First-principles data

At the rev-vdW-DF2 level, the band of the rock of NH2 bonded to Ga (the lower in wavenumber of 2 such; one mode per cell) at the reacting site after the step N-H* + HfCl4 → N-HfCl3* + HCl on GaN(10-10) fully covered with Ga–NH<sub>2</sub> and N–H groups (one adsorbate per top-layer Ga or N) (supercell cross-section 1.0 nm²) (remark: the product may have lower forms) shows a harmonic wavenumber of 788 cm-1. At the DFT (PBEsol) level, the band of the O-H stretch of weakly hydrogen-bonded OH bonded to Si (one mode per cell) at the reacting site after the step O-HfCl3* + glycol → O-HfCl2(OCH2CH2OH)* + HCl (earlier: HfCl4 binds at O-H and loses Cl as HCl) on (101) surface of α-cristobalite SiO<sub>2</sub> with 4.9 Q³ silanols/nm² (supercell cross-section 1.6 nm²) (remark: such values missed their lab check in r2SCAN+rVV10; another conformer than in r2SCAN+rVV10; the product may have lower forms) shows a harmonic wavenumber of 3602 cm-1. According to rev-vdW-DF2, the band of the bend of OH bonded to two Hf (the 3rd highest in wavenumber of 4 such; one mode per cell) at the reacting site after the step O-H* + SiH3(NSi2H6) → O-SiH3* + disilazane on hydroxylated monoclinic HfO2(-111), with 2.3 terminal OH and 2.3 bridging OH per nm² (1.3 nm² cell) (remark: such values missed their lab check in r2SCAN+rVV10; the product may have lower forms) has a harmonic wavenumber of 864 cm-1. According to r2SCAN+rVV10, the band of the bend of CH bonded to two C and Ru (mixed with the C-C stretch of CH bonded to two C and Ru; C-C stretch of CH2 bonded to two C; the highest in wavenumber of 6 such; one mode per cell) at the reacting site after the step Ru(EtCp)2 → C14H17Ru* + H* (Ru(EtCp)2 dissociates at a C-H bond of an ethyl's CH3) on (2×2)-O/Ir(111), 0.25 ML in fcc hollow sites (supercell cross-section 1.0 nm²) (remark: such values missed their lab check in r2SCAN+rVV10; the product may have lower forms) has a harmonic wavenumber of 1477 cm-1 and a harmonic wavenumber with D in place of H of 1434 cm-1. At the RPBE at r2SCAN's lattice level, an Al–H defect pair (Al<sub>Si</sub>–H<sub>i</sub>) in ZrSiO<sub>4</sub> (zirconium silicate) in I4<sub>1</sub>/amd (charge 0, C1 symmetry, local vibrational mode: the highest of 4, mainly a stretch of O-H) (remark: rough, as the stretch pulls hard on its neighbours) shows a harmonic wavenumber of 3257 cm-1. At the r2SCAN+rVV10 level, the band of the antisymmetric Si-H stretch of SiH3 bonded to Ge (2 modes per cell) at the reacting site after the step SiH3CH3(g) → SiH3* + CH3* (at the two atoms of one dimer (bare Si and bare Ge)) on (001) face of silicon (2×1 structure, rest of the surface covered with H) (supercell cross-section 2.4 nm²) (remark: the product may have lower forms) shows a harmonic wavenumber (intensity-weighted mean) of 2214 cm-1, an anharmonic wavenumber (Morse estimate) of 2137 cm-1 and a harmonic wavenumber with D in place of H of 1599 cm-1. At the HSE06 at r2SCAN's lattice level, C on O's site next to La on Zr's site in HfZrO4 in Pc (polar orthorhombic phase, Hf and Zr in alternate (001) planes, charge -1, at a 4-fold site of O, C1 symmetry, local vibrational mode: the only one, an asymmetric Hf-C-Zr stretch) (remark: its lab check passed, but had no case like this) shows a harmonic wavenumber of 873 cm-1. According to DFT (PBEsol), the band of the rock of CH3 bonded to Ga (mixed with the Ga-O stretch of OH bonded to Ga; the lower in wavenumber of 2 such; 2 modes per cell) at the reacting site before the step O-GaMe2* + H2O → O-GaMe(OH)* + CH4 (earlier: GaMe3 binds at O-H and loses Me as CH4) on amorphous InGaZnO<sub>4</sub> surface model (OH coverage = 6.9 nm⁻²) (supercell cross-section 1.2 nm²) (remark: such values missed their lab check in r2SCAN+rVV10; one small patch, and a learned potential made the glass; noisy force constants) has a harmonic wavenumber (intensity-weighted mean) of 668 cm-1. According to HSE06 at r2SCAN's lattice, an Ag–H defect pair (Ag<sub>Zn</sub>–H<sub>i</sub>) in cubic zinc sulphide (charge 0, C3v symmetry, local vibrational mode: the 3rd highest of 4, mostly of atoms other than the defect's H, 2-fold degenerate, in a phonon gap) (remark: its lab check passed, but had no case like this) has a harmonic wavenumber (64-site cell, one k-point) of 261 cm-1. At the RPBE at r2SCAN's lattice level, a Si–O defect pair (Si<sub>Al</sub>–O<sub>i</sub>) in α-aluminum oxide in R-3c (charge +1, C1 symmetry, local vibrational mode: the highest of 2, an asymmetric O-O-Si stretch) (remark: its lab check passed, but had no case like this) shows a harmonic wavenumber of 1100 cm-1. According to DFT (PBEsol), the band of the symmetric C-H stretch of CH3 bonded to three Rh (one mode per cell) at the reacting site after the step InMe3 → InMe2* + Me* on bare Rh(111) (1.0 nm² cell) (remark: such values missed their lab check in r2SCAN+rVV10; the product may have lower forms) has a harmonic wavenumber of 2615 cm-1. According to rev-vdW-DF2, the band of the antisymmetric Ru-C stretch of CH bonded to two C and Ru (mixed with the skeletal bend at CH bonded to two C and Ru; one mode per cell) at the reacting site after the step Ru(chd)(CO)3 → Ru(chd)(CO)2* + CO (chd = 1,3-cyclohexadiene) on β-phase Si<sub>3</sub>N<sub>4</sub> (0001) surface with areal densities of 6.0 NH<sub>2</sub>/nm² and 6.0 NH/nm² (supercell cross-section 1.5 nm²) (remark: such values missed their lab check in r2SCAN+rVV10; the product may have lower forms) has a harmonic wavenumber of 319 cm-1. At the HSE06-D3(BJ) level, the band of the wag of NH2 bonded to Al (mixed with the rock of NH2 bonded to Al; the higher in wavenumber of 2 such; one mode per cell) at the reacting site after the step N-H* + HfCl4 → N-HfCl3* + HCl on AlN(10-10) fully covered with Al–NH<sub>2</sub> and N–H groups (one adsorbate per top-layer Al or N) (supercell cross-section 0.9 nm²) (remark: the product may have lower forms) shows a harmonic wavenumber of 671 cm-1. At the r2SCAN+rVV10 level, the band of the O-H stretch of weakly hydrogen-bonded OH bonded to two La (one mode per cell) at the reacting site before the step O-H* + MoO2Cl2 → O-MoO2Cl* + HCl on hydroxylated hexagonal La2O3(0001), with 10.0 OH per nm² (1.2 nm² cell) (remark: such values missed their lab check in r2SCAN+rVV10; one of several forms of this termination) shows a harmonic wavenumber of 3796 cm-1 and a harmonic wavenumber with D in place of H of 2762 cm-1. At the DFT (PBEsol) level, Se on S's site next to interstitial H in 2H-MoS2 in P63/mmc (2H polytype, at the measured lattice, charge -1, Cs symmetry, local vibrational mode: the 3rd highest of 3, a bend or wag of H across its bond to S) shows a harmonic wavenumber of 604 cm-1. According to DFT (PBEsol), the band of the skeletal bend at C bonded to two C and three Ru (mixed with the Ru-C stretch of CH bonded to two C and Ru; bend of CH bonded to two C and Ru; one mode per cell) at the reacting site after the step C5H5* → C5H4* + H* (earlier: Cp is adsorbed alone) on bare Ru(0001) (1.0 nm² cell) (remark: such values missed their lab check in r2SCAN+rVV10; the product may have lower forms) has a harmonic wavenumber of 636 cm-1. According to RPBE at r2SCAN's lattice, a N–vacancy defect pair (N<sub>O</sub>–V<sub>La</sub>) in rhombohedral LAO (charge +1, C1 symmetry, local vibrational mode: the highest of 2 found about its light atoms) (remark: its lab check passed, but had no case like this) has a harmonic wavenumber of 1012 cm-1. At the r2SCAN+rVV10 level, the band of the bend of OH bonded to Hf and Zn (the higher in wavenumber of 2 such; one mode per cell) at the reacting site after the step O-H* + HfCl4 → O-HfCl3* + HCl on hydroxylated wz-ZnO(0001) with 5.6 OH per nm² in bridging positions (supercell cross-section 1.1 nm²) (remark: such values missed their lab check in r2SCAN+rVV10; the slab has an unscreened polarization field; the product may have lower forms) shows a harmonic wavenumber of 1301 cm-1 and a harmonic wavenumber with D in place of H of 942 cm-1. At the HSE06 at r2SCAN's lattice level, an Al–Hf defect pair (Al<sub>Y</sub>–Hf<sub>Y</sub>) in cubic yttria (charge -1, C1 symmetry, local vibrational mode: the highest of 2 found about its light atoms, mainly a stretch of O-Al) (remark: its lab check passed, but had no case like this) shows a harmonic wavenumber of 735 cm-1.